First-principles data

Within B3LYP-D4/C-PCM, the first intermediate in the aqueous oxidation of the Ge-Si bond of Ge(SiH3)(OH)F-SiH3 (a cluster model of SiGe) by HO2⁻ (3 further explicit waters, etchant at 1 mol/L, multistep oxidation; at this point: with the bond whole) is found to have a Ge-Si bond distance (bond to the leaving group) of 2.755 Å. Within B3LYP-D4/C-PCM, the earliest transition state on the aqueous H2O2 oxidation path of the Ge-Si bond of the SiGe cluster Ge(SiH3)(OH)2-SiH3 (no further explicit waters, etchant at 1 mol/L, multistep oxidation; at this point: Ge-O forms and H transfer) is found to have a Ge-Si bond distance (bond to the leaving group) of 2.406 Å, a modulus of the imaginary frequency ωi of 185 1/cm, a length of the forming Ge–O bond of 2.341 Å and an entering group–reaction centre–leaving group angle of 89 deg.